First-principles data

## CaYAgSe<sub>3</sub> (space group Cmcm, No. 63)
PET-MAD-S 1.6+D3(BJ) (machine-learned potential) results
formation enthalpy: -1.70 eV/atom

## BaAl2 (space group Fd-3m)
OFR2 results
formation enthalpy: -0.27 eV/atom

## YSi2NbO8 (space group I-4m2)
DFT-PBEsol results
remark: without LO-TO splitting
ω<sub>max</sub>(Γ): 1049 1/cm

## rutile ruthenium(IV) oxide
AM05 results
mean density of states in a window of roughly ±0.4 eV centred on E<sub>F</sub>: 0.708 states/eV per atom

## TiNb<sub>2</sub>Mo<sub>2</sub>N<sub>5</sub> (space group P3m1, No. 156)
vdW-DF3-opt2 results
mean density of states in a window of roughly ±0.2 eV centred on E<sub>F</sub>: 0.395 states/eV per atom

## Zr<sub>2</sub>NiAl<sub>8</sub> (space group P4/mmm, No. 123)
DFT-PBEsol results
electron-phonon resistivity at 300 K: 22.2 μΩ cm

## ZnHfN<sub>2</sub> (space group I-42d, No. 122), biaxial ε<sub>∥</sub> = +1.6%, (001) plane
r2SCAN+D3(BJ) results
ε<sub>s</sub>: 11.4

## ordered Sn<sub>0.75</sub>Ge<sub>0.25</sub>S<sub>0.5</sub>Se<sub>1.5</sub> (space group P3m1, No. 156)
rVV10 results
B<sub>0</sub>: 36 GPa

## Mg4CdZnO6 (space group P-3m1), -1.6% uniaxial strain along [0001]
DFT (r2SCAN) results
average lattice thermal conductivity at room temperature: 10.56 W/(m·K)
κ<sub>lat</sub> ⊥ c at room temperature: 12.20 W/(m·K)
Tr(κ<sub>L</sub>)/3 at room temperature with zero isotopic mass variance: 10.92 W/(m·K)

## ordered Mg<sub>0.5</sub>Cd<sub>0.25</sub>Zn<sub>0.25</sub>O (space group I-42m, No. 121)
DFT (r2SCAN) results
formation enthalpy: -2.11 eV/atom

## ordered Cs<sub>0.5</sub>Rb<sub>0.25</sub>K<sub>0.25</sub>H (space group Cmmm, No. 65)
PET-OMat-S (machine-learned potential) results
B<sub>0</sub>: 11 GPa

## MnPd<sub>2</sub>Pb (space group Fm-3m, No. 225), fixed MnPd<sub>2</sub>Sn cell
DFT (LDA) results
total magnetic moment per atom: 1.02 Bohr magnetons per atom